DFT results

At the r²SCAN+rVV10 level, GeAs2Te4 [R-3m] shows a lattice constant a of 4.085 Å, a lattice parameter c of 40.28 Å, a density of 6.271 g cm⁻³, an average nearest-neighbour interatomic distance of 2.872 Å, a shortest As–neighbor distance in the first coordination shell of 2.828 Å and a distance from arsenic to the furthest atom in its first coordination sphere of 2.999 Å. When it is measured, a = 4.083, c = 40.38 Å (trigonal) and the density is 6.26 g/cm³ (trigonal, X-ray density).
At the r2SCAN meta-GGA level, BeZnSeTe [R3m, No. 160] shows a lattice constant a of 4.008 Å, a lattice parameter c of 19.56 Å, a density of 5.144 g cm⁻³, an average nearest-neighbour interatomic distance of 2.341 Å, a shortest Se–neighbor distance in the first coordination shell of 2.223 Å and a distance from selenium to the furthest atom in its first coordination sphere of 2.462 Å.